Simulation summary

Within hybrid DFT (HSE06), AsPSc2 in R-3m, rhombohedral (remark: doubtful: it includes the strain energy of another functional's geometry) is found to have a formation energy of -1.65 eV per atom.
Within PET-OMAD-S (machine-learned potential), Sc5In4Tl in P4/mmm (remark: without LO-TO splitting) is found to have a highest zone-center phonon of 199 cm⁻¹.
Within TASK, MoSe4Te2W2 in P3m1, trigonal is found to have a hole mass (harmonic mean over directions) of 0.854 m_e.
Within DFT (r2SCAN), Mg2Au2Ga in Immm (+3% biaxial strain in the (010) plane, other dimensions held) is found to have a density of states within about 0.2 eV of the Fermi level of 0.284 states/eV per atom, an energy relative to the unstrained cell of 17.75 meV/atom and a mean in-plane stress, positive in tension of 4.707 GPa.
Pb2Hg3Se2Te3 in C2/m was studied in PET-OMat-S (machine-learned potential), where its volume equals 30.7 Å³ per atom.
CaAg2S2 in P-3m1 (at 10 GPa) was studied in hybrid DFT (HSE06), where its theoretical band gap equals 2.08 eV.
Within DFT-PBEsol, HgPb5S6 in C2/m, monoclinic (+1.6% biaxial strain in (001), no Poisson relaxation) is found to have a hole mass (harmonic mean over directions) of 0.332 m_e, an energy relative to the unstrained cell of 4.602 meV/atom and a mean in-plane stress, positive in tension of 1.939 GPa.
Ge5In2Sn3Sr4Zn6 in Fmm2, orthorhombic (biaxially strained by -0.75% in the (001) plane) was studied in DFT (r2SCAN), where its theoretical band gap equals 0.00 eV.
Within DFT-PBEsol, AsH4Rb in C2, monoclinic is found to have a hole mass (harmonic mean over directions) of 0.710 m_e.
Within hybrid DFT (HSE06), BaO12Sr3Zr4 in P-42m, tetragonal is found to have a theoretical band gap of 5.10 eV.
Hf2Mo2V3 in R-3m, rhombohedral was studied in MACE-MPA-0 (machine-learned potential), where its formation energy equals 0.08 eV per atom.
Within rev-vdW-DF2, N in Immm, orthorhombic (remark: doubtful) is found to have a hole mass (harmonic mean over directions) of 6.145 m_e.
AuCo2Sn in P4/mmm, tetragonal (biaxially strained by +2% in the (100) plane) was studied in LDA (VWN), where its density of states within about 0.2 eV of the Fermi level equals 0.973 states/eV per atom, its mean Fermi velocity equals 1.755 10⁵ m/s, its spin polarisation near the Fermi level equals -68.80 % and its largest spin moment on one atom equals 0.660 μB.
Nb15V in Cmmm, orthorhombic (under +2.25% shear between [001] and [100]) was studied in DFT (r2SCAN), where its density of states within about 0.4 eV of the Fermi level equals 1.384 states/eV per atom and its shear stress equals 0.355 GPa.
Within hybrid DFT (HSE06), ScTi3Bi2P2 in P3m1 (P3m1 order with 24% unlike pairs) (remark: doubtful: a label or description may not fit the structure that was computed) is found to have a density of states within about 0.4 eV of the Fermi level of 0.489 states/eV per atom.
MgO5V2 in Cmcm, orthorhombic (under +2.25% shear between [001] and [100]) was studied in hybrid DFT (HSE06), where its largest spin moment on one atom equals 1.030 μB.
β-O in R-3m, rhombohedral (biaxially strained by -1% in the (0001) plane) was studied in r2SCAN+D3(BJ) (remark: doubtful), where its hole mass (harmonic mean over directions) equals 4.568 m_e.
Within PET-OMat-S (machine-learned potential), C3N3Nb5Ta in P3m1, trigonal is found to have an elastic constant C44 of 130.6 GPa, a Poisson's ratio (Hill average) of 0.264, a longitudinal speed of sound in a polycrystal of 7.592 km/s, a transverse speed of sound in a polycrystal of 4.298 km/s and an elastic Debye temperature of 632.2 K.
Within optB86b-vdW, Co2LiZr2 in Immm, orthorhombic (under uniaxial strain of -3% in the [010] direction) is found to have an energy relative to the unstrained cell of 6.353 meV/atom and a uniaxial stress, positive in tension of -4.219 GPa.
Within DFT-PBEsol, Au7CoSi2 in I4/mmm, tetragonal (remark: doubtful: two programs disagree under PBEsol) is found to have a density of states within about 0.2 eV of the Fermi level of 0.701 states/eV per atom.
Within PBEsol+SOC, Mn4RhPt in F-43m (remark: not the ground state) is found to have a magnetic moment of 0.75 μB per atom.
Within DFT-PBEsol, BiRbS2 in R-3m, rhombohedral is found to have an elastic constant C33 of 69.34 GPa, an elastic constant C44 of 26.87 GPa, a Poisson's ratio (Hill average) of 0.262, a longitudinal speed of sound in a polycrystal of 3.716 km/s, a transverse speed of sound in a polycrystal of 2.111 km/s and an elastic Debye temperature of 230.1 K.
Ge4Nb3Ti4 in Immm, orthorhombic was studied in SevenNet-l3i5 (machine-learned potential), where its formation energy equals -0.46 eV per atom.
Within DFT-PBEsol, Ag3Ir2Ti3 in R-3m, rhombohedral is found to have a volume of 15.4 Å³ per atom.